{"formula": "B3 MgO", "case": "at the lattice parameters of ZnO", "xc": "DFT-r2SCAN", "G_H [GPa]": 51.52, "Hill-averaged Young's modulus [GPa]": 136.3, "elastic stiffness coefficient c11 [GPa]": 157.9, "elastic stiffness coefficient c12 [GPa]": 112.8, "elastic stiffness coefficient c44 [GPa]": 88.70, "experiment": "MgO (periclase, Fm-3m): shear modulus = 131 GPa (298 K, VRH aggregate from single-crystal moduli); unstrained MgO (Fm-3m): Young's modulus = 315 GPa (ceramic, 293 K)"}